Task: estimate the DFT (r2SCAN) result for Au$_{14}$InSb in #38.
Answer: mean Bader charge on gold atoms -0.10 e, mean Bader charge on indium atoms 0.87 e and mean Bader charge on antimony atoms 0.57 e

Task: estimate the DFT (r2SCAN) result for RbSrSiO$_{3}$(OH) in #4.
Answer: mean Bader charge on rubidium atoms 0.84 e, mean Bader charge on strontium atoms 1.67 e, mean Bader charge on hydrogen atoms 0.62 e, mean Bader charge on silicon atoms 3.29 e and mean Bader charge on oxygen atoms -1.60 e

Q: What does DFT (r2SCAN) give for Co4Ga3Al in P4/mmm?
A: The mean Bader charge on cobalt atoms is -0.73 e, the mean Bader charge on gallium atoms is 0.30 e and the mean Bader charge on aluminum atoms is 2.01 e.

Task: estimate the r2SCAN+U result for Ag$_{3}$NpI$_{2}$Br$_{6}$ in #12.
Answer: mean Bader charge on silver atoms 0.52 e, mean Bader charge on neptunium atoms 2.16 e, mean Bader charge on iodine atoms -0.25 e and mean Bader charge on bromine atoms -0.54 e

Q: What does r2SCAN+U+rVV10 give for K$_{2}$MnInBr$_{6}$ in #2?
A: The mean Bader charge on potassium atoms is 0.85 e, the mean Bader charge on manganese atoms is 1.34 e, the mean Bader charge on indium atoms is 1.13 e and the mean Bader charge on bromine atoms is -0.70 e.

Q: What does DFT (r2SCAN) give for TiTa2NbB4 in Pmm2?
A: The mean Bader charge on titanium atoms is 1.40 e, the mean Bader charge on tantalum atoms is 1.06 e, the mean Bader charge on niobium atoms is 1.09 e and the mean Bader charge on boron atoms is -1.15 e.

Task: estimate the DFT (r2SCAN) result for CsCl-type iron rhodium.
Answer: mean Bader charge on iron atoms 0.67 e and mean Bader charge on rhodium atoms -0.67 e

Task: estimate the r2SCAN+U result for Ag$_{3}$MnI$_{2}$F$_{6}$ in #12.
Answer: mean Bader charge on silver atoms 0.64 e, mean Bader charge on manganese atoms 2.25 e, mean Bader charge on iodine atoms -0.06 e and mean Bader charge on fluorine atoms -0.67 e

Q: What does DFT (r2SCAN) give for K2MgO2 in Ibam?
A: The mean Bader charge on potassium atoms is 0.80 e, the mean Bader charge on magnesium atoms is 1.70 e and the mean Bader charge on oxygen atoms is -1.65 e.

Task: estimate the r2SCAN+rVV10 result for δ-platinum dibismuthide.
Answer: mean Bader charge on platinum atoms -0.86 e and mean Bader charge on bismuth atoms 0.43 e

Q: What does r2SCAN+rVV10 give for Tb$_{5}$C$_{2}$Br$_{9}$ in #14?
A: The mean Bader charge on terbium atoms is 1.85 e, the mean Bader charge on carbon atoms is -1.46 e and the mean Bader charge on bromine atoms is -0.70 e.

Task: estimate the DFT (r2SCAN) result for Nb$_{2}$Fe$_{3}$Cu in #194.
Answer: mean Bader charge on niobium atoms 0.83 e, mean Bader charge on iron atoms -0.34 e and mean Bader charge on copper atoms -0.64 e

Q: What does r2SCAN+rVV10 give for Tl4PbCl6 in R-3c?
A: The mean Bader charge on thallium atoms is 0.75 e, the mean Bader charge on lead atoms is 1.27 e and the mean Bader charge on chlorine atoms is -0.71 e.

Task: estimate the DFT (r2SCAN) result for hexagonal NdRh3B2 in P6/mmm, hexagonal.
Answer: mean Bader charge on neodymium atoms 1.56 e, mean Bader charge on rhodium atoms -0.44 e and mean Bader charge on boron atoms -0.12 e

Q: What does r2SCAN+rVV10 give for C2H8I3N in Pccn?
A: The mean Bader charge on carbon atoms is 0.24 e, the mean Bader charge on hydrogen atoms is 0.17 e, the mean Bader charge on nitrogen atoms is -1.10 e and the mean Bader charge on iodine atoms is -0.25 e.

Q: What does DFT (r2SCAN) give for Sm$_{3}$SbO$_{7}$ in #63?
A: The mean Bader charge on samarium atoms is 2.22 e, the mean Bader charge on antimony atoms is 3.06 e and the mean Bader charge on oxygen atoms is -1.39 e.

Task: estimate the DFT (r2SCAN) result for Ag5Zn2Sn in Immm.
Answer: mean Bader charge on silver atoms -0.11 e, mean Bader charge on zinc atoms 0.25 e and mean Bader charge on tin atoms 0.06 e

Q: What does DFT (r2SCAN) give for Ti$_{5}$MnRh$_{6}$ in #10?
A: The mean Bader charge on titanium atoms is 1.47 e, the mean Bader charge on manganese atoms is 0.67 e and the mean Bader charge on rhodium atoms is -1.34 e.

Q: What does r2SCAN+rVV10 give for Bi$_{3}$SiS$_{6}$ in #36?
A: The mean Bader charge on bismuth atoms is 1.31 e, the mean Bader charge on silicon atoms is 2.65 e and the mean Bader charge on sulfur atoms is -1.09 e.

Task: estimate the DFT (r2SCAN) result for Ta$_{3}$Mn$_{2}$ in #123.
Answer: mean Bader charge on tantalum atoms 0.49 e and mean Bader charge on manganese atoms -0.74 e

Q: What does DFT (r2SCAN) give for Zr$_{5}$CoPt$_{2}$ in #55?
A: The mean Bader charge on zirconium atoms is 1.37 e, the mean Bader charge on cobalt atoms is -2.05 e and the mean Bader charge on platinum atoms is -2.39 e.

Task: estimate the DFT (r2SCAN) result for Mo2Cr4Ge3C3 in C2/c.
Answer: mean Bader charge on molybdenum atoms 1.06 e, mean Bader charge on chromium atoms 1.05 e, mean Bader charge on germanium atoms -0.57 e and mean Bader charge on carbon atoms -1.54 e

Task: estimate the r2SCAN+rVV10 result for Ca$_{8}$Sb$_{5}$Br in #82.
Answer: mean Bader charge on calcium atoms 1.40 e, mean Bader charge on antimony atoms -2.04 e and mean Bader charge on bromine atoms -0.95 e

Task: estimate the r2SCAN+rVV10 result for AcGaSe$_{2}$ in #11.
Answer: mean Bader charge on gallium atoms 0.41 e, mean Bader charge on actinium atoms 1.96 e and mean Bader charge on selenium atoms -1.18 e

Q: What does r2SCAN+rVV10 give for C22H18N4O2S2 in P-1?
A: The mean Bader charge on carbon atoms is 0.21 e, the mean Bader charge on hydrogen atoms is 0.17 e, the mean Bader charge on oxygen atoms is -1.20 e, the mean Bader charge on nitrogen atoms is -1.32 e and the mean Bader charge on sulfur atoms is -0.01 e.

Task: estimate the DFT (r2SCAN) result for MAB phase Mo$_{2}$AlB$_{2}$.
Answer: mean Bader charge on molybdenum atoms 0.11 e, mean Bader charge on aluminum atoms 1.71 e and mean Bader charge on boron atoms -0.97 e

Q: What does DFT (r2SCAN) give for Hf$_{2}$SnN in #160?
A: The mean Bader charge on hafnium atoms is 1.45 e, the mean Bader charge on tin atoms is -0.94 e and the mean Bader charge on nitrogen atoms is -1.97 e.

Task: estimate the DFT (r2SCAN) result for YTa$_{2}$B$_{6}$ in #191.
Answer: mean Bader charge on yttrium atoms 1.53 e, mean Bader charge on tantalum atoms 1.50 e and mean Bader charge on boron atoms -0.75 e

Q: What does r2SCAN+U give for Li$_{5}$Ni$_{3}$Ti$_{2}$O$_{10}$ in #2?
A: The mean Bader charge on lithium atoms is 0.90 e, the mean Bader charge on nickel atoms is 1.34 e, the mean Bader charge on titanium atoms is 2.34 e and the mean Bader charge on oxygen atoms is -1.32 e.

Q: What does DFT (r2SCAN) give for Cr$_{2}$AsSe in #187?
A: The mean Bader charge on chromium atoms is 1.06 e, the mean Bader charge on arsenic atoms is -1.07 e and the mean Bader charge on selenium atoms is -1.06 e.

Task: estimate the DFT (r2SCAN) result for Y$_{13}$Co$_{2}$ in #2.
Answer: mean Bader charge on yttrium atoms 0.53 e and mean Bader charge on cobalt atoms -3.08 e

Q: What does DFT (r2SCAN) give for CaAlSi in P63/mmc?
A: The mean Bader charge on calcium atoms is 1.35 e, the mean Bader charge on aluminum atoms is 1.15 e and the mean Bader charge on silicon atoms is -2.50 e.